r²SCAN+rVV10 run on SnPb₃S₄ (Amm2, orthorhombic), neutral S-on-Pb antisite defect (S_Pb) (site 1 of 2), 24-site supercell finished: total spin magnetic moment of the cell = 1.998 μ_B, maximum site-projected spin moment = 0.623 μ_B
DFT-PBEsol run on Sr2CoNbO6 (Fm-3m), neutral Sr-on-Nb antisite, 40-atom cell (remark: doubtful: the moment doesn't fit the electron count, so bands are partly filled on this k-mesh) finished: total spin magnetic moment of the cell = 3.528 μ_B, maximum site-projected spin moment = 0.778 μ_B
WC run on KHBr₂ (P6₃/mmc, hexagonal), neutral H vacancy (V_H), 32-site supercell finished: total spin magnetic moment of the cell = 1 μ_B, maximum site-projected spin moment = 0.457 μ_B
DFT (LDA) run on CN (Pnnm, orthorhombic), Ni atom occupying a N lattice site (Ni_N), 1 out of 24 finished: total spin magnetic moment of the cell = 1 μ_B, maximum site-projected spin moment = 0.517 μ_B
DFT (r2SCAN) run on Cu₂ScYO₄ (P3̄m1, trigonal), Zn atom occupying a Cu lattice site (Zn_Cu), 1 out of 8 finished: total spin magnetic moment of the cell = 0.947 μ_B, maximum site-projected spin moment = 0.174 μ_B
DFT (r2SCAN) run on IrNiKCl₆ (P312, trigonal), neutral Cl vacancy (V_Cl), 27-site supercell finished: total spin magnetic moment of the cell = 4.999 μ_B, maximum site-projected spin moment = 1.567 μ_B
DFT (r2SCAN) run on ordered Zn₀.₅Cd₀.₅Te (P3m1, trigonal), In atom occupying a Cd lattice site (In_Cd) (site 2 of 3), x_In = 16.7% (remark: doubtful: the moment doesn't fit the electron count, so bands are partly filled on this k-mesh) finished: total spin magnetic moment of the cell = 0.898 μ_B, maximum site-projected spin moment = 0.187 μ_B
r²SCAN+rVV10 run on Na2TlFeO4 (P2/m), neutral O vacancy (6-fold site), 32-atom cell finished: total spin magnetic moment of the cell = 0.000 μ_B, maximum site-projected spin moment = 3.983 μ_B
DFT-PBEsol run on AgSr₂LiO₄ (P4/mmm, tetragonal), neutral Li vacancy (V_Li), 32-site supercell (remark: doubtful) finished: total spin magnetic moment of the cell = 0.324 μ_B, maximum site-projected spin moment = 0.043 μ_B
DFT-PBEsol run on Ta₂O₅ (Pmmn, orthorhombic), As atom occupying an O lattice site (As_O) (site 1 of 3), x_As = 5% finished: total spin magnetic moment of the cell = 1 μ_B, maximum site-projected spin moment = 0.416 μ_B
BEEF-vdW run on HgCd₅S₂Se₄ (P3, trigonal), Ag atom occupying a Cd lattice site (Ag_Cd) (next to 1 S and 3 Se), 1 out of 15 (remark: doubtful) finished: total spin magnetic moment of the cell = 0.499 μ_B, maximum site-projected spin moment = 0.061 μ_B
DFT (r2SCAN) run on Mo₃S₂Se₄, As atom occupying a S lattice site (As_S) (site 2 of 2) in a sheet, x_As = 16.7% finished: total spin magnetic moment of the cell = 1 μ_B, maximum site-projected spin moment = 0.154 μ_B